DFT-HSE06 run on rhombohedral InTeS2(11-20) surface (No. 166), 3.8 Å thick (remark: doubtful) finished: E_vac − E_CBM = 5.26 eV
DFT-HSE06 run on trigonal Hf5TiC2N4 (No. 164), neutral V_N (site 2 of 2), periodic cell with 36 atoms finished: D(E) averaged from about 0.4 eV below to about 0.4 eV above EF = 0.221 states/eV per atom